First-principles data

MgCuPtZn$_3$ [Amm2] by OFR2 (remark: doubtful: it includes the strain energy of another functional's geometry) → energy of mixing from MgPt2Zn3 and MgCu2Zn3 in the P6/mmm structure -24.11 meV/atom